Computed values

compound & space group & case & theory & remark & result \\
\hline
Ba$_2$LaTaO$_6$ & R$\bar{3}$, rhombohedral & - & DFT (PBEsol) & - & cell parameter a 6.122 angstrom; c lattice constant 14.65 angstrom \\
beta-KBiS$_2$ & - & neutral Cu at an interstitial site, pure-element reservoirs, 28-atom supercell & rev-vdW-DF2 & doubtful: it includes the strain energy of another functional's geometry & defect formation energy 1.76 eV \\
Hf3Zr3N8 & R-3m & - & PW91 & doubtful: it includes the strain energy of another functional's geometry & formation energy referenced to the Fd$\bar{3}$m phases of Hf$_3$N$_4$ and Zr$_3$N$_4$ -8.157 meV per atom \\
TiVO$_4$ & Cmmm, orthorhombic & - & BLYP & - & net magnetization 0.17 μB/atom \\
Sc$_2$InN$_3$ & P$\bar{3}$m1, trigonal & O substituting for N (next to 3 In and 3 Sc), substituted fraction x = 1/12 & DFT (PBE) & - & computed maximum gap around the Fermi energy 1.063 eV; computed energy gap between occupied and unoccupied states 0.000 eV \\
Cu$_2$NF & P$\bar{4}$m2, tetragonal & - & DFT (LDA) & - & N(E) within ~0.4 eV of E$_F$ 0.344 states/eV per atom \\
anti-CdI2-type Ti2O & P-3m1 & V substituting for Ti, 25% V & WC & - & N(E) within ~0.4 eV of E$_F$ 0.599 states/eV per atom \\
rutile SnO$_2$ (100) & P4$_2$/mnm, tetragonal & thickness t = 7.2 Å & DFT (r2SCAN) & doubtful: it includes the strain energy of another functional's geometry & specific surface energy 1.52 J/m2 \\